tetragonal As2Cu2Sr in I4/mmm was studied in r2SCAN, where its imaginary part of the interband dielectric function at 3 eV equals 8.2 and its imaginary part of the interband dielectric function at 5 eV equals 8.8.

Within r2SCAN, monoclinic Ga2IrMg8 in C2/m is found to have an imaginary part of the interband dielectric function at 0.5 eV of 68, an imaginary part of the interband dielectric function at 0.75 eV of 42, an imaginary part of the interband dielectric function at 1 eV of 28, an imaginary part of the interband dielectric function at 1.25 eV of 27, an imaginary part of the interband dielectric function at 1.5 eV of 34 and an imaginary part of the interband dielectric function at 2 eV of 27.